Simulation summary

As measured, SrSn(PO4)2 (C2/c) has a density of 4.146 g/cm³ (single crystal, 298 K, X-ray density, single-crystal X-ray diffraction). We ran r2SCAN+rVV10 on SrSn(PO4)2 (space group C2/m) and found that its density ρ is 4.20 g/cm³ and its cohesive energy is 5.57 eV atom⁻¹.
We ran r²SCAN on Ca1 Ge2 Rh2 (space group I4/mmm) and found that its density ρ is 7.27 g/cm³, its signed distance to the hull of all other phases (positive above) is -108 meV per atom, its cohesive energy is 5.01 eV atom⁻¹ and its DOS at E$_F$ is 0.28 per eV per atom.
When Cu16 S32 Sn7 W1 Zn8 (space group I$\bar{4}$) is calculated with r²SCAN, the density ρ is 4.72 g/cm³, the signed distance to the hull of all other phases (positive above) is 32 meV per atom and the cohesive energy is 3.67 eV atom⁻¹.
When La7 Ni16 (space group I$\bar{4}$2m) is calculated with r²SCAN, the density ρ is 8.36 g/cm³, the signed distance to the hull of all other phases (positive above) is -17 meV per atom, the cohesive energy is 4.71 eV atom⁻¹ and the DOS at E$_F$ is 0.56 per eV per atom.
In experiments on Ga2Se3 (phase not stated), the cohesive energy is 3.37 eV per atom (heats of formation). When β-Ga2Se3 (space group Cc) is calculated with r2SCAN+rVV10, the density ρ is 5.08 g/cm³, the signed distance to the hull of all other phases (positive above) is -24 meV per atom and the cohesive energy is 3.53 eV atom⁻¹.
We ran r²SCAN on Sc5TaC4 (space group C2) and found that its density ρ is 5.00 g/cm³, its signed distance to the hull of all other phases (positive above) is 11 meV per atom, its cohesive energy is 6.52 eV atom⁻¹ and its DOS at E$_F$ is 0.33 per eV per atom.
We ran r2SCAN+rVV10 on B1 Te4 Y5 (space group I4/m) and found that its density ρ is 5.88 g/cm³, its signed distance to the hull of all other phases (positive above) is 37 meV per atom, its cohesive energy is 5.18 eV atom⁻¹ and its DOS at E$_F$ is 0.39 per eV per atom.
We ran r2SCAN+rVV10 on Ca1 La2 Te3 (space group P$\bar{3}$m1) and found that its density ρ is 5.85 g/cm³, its signed distance to the hull of all other phases (positive above) is 16 meV per atom, its cohesive energy is 4.89 eV atom⁻¹ and its DOS at E$_F$ is 0.47 per eV per atom.